Computed values

[r²SCAN] Ni2Cu3In [P6/mmm, No. 191]: quadrupole coupling size (Cu) = 27.0 MHz, highest NQR line (Cu) = 15.1 MHz, field gradient Vzz (In) = 21.8 ×10²¹ V/m², field gradient's asymmetry (In) = 0.00, quadrupole coupling size (In) = 406 MHz, highest NQR line (In) = 67.7 MHz
[r²SCAN] ZnNb6Te8 [P-3, No. 147]: quadrupole coupling size (Nb) = 27.0 MHz, highest NQR line (Nb) = 4.39 MHz
[r²SCAN] dipotassium hexafluorotitanate (K2TiF6) [P-3m1, No. 164]: quadrupole coupling size (Ti) = 7.79 MHz, highest NQR line (Ti) = 1.67 MHz, field gradient Vzz (F) = 4.34 ×10²¹ V/m², field gradient's asymmetry (F) = 0.24
[r2SCAN+rVV10] C12H15Cl2NO2S [Cc]: quadrupole coupling size (S) = 3.78 MHz, highest NQR line (S) = 2.01 MHz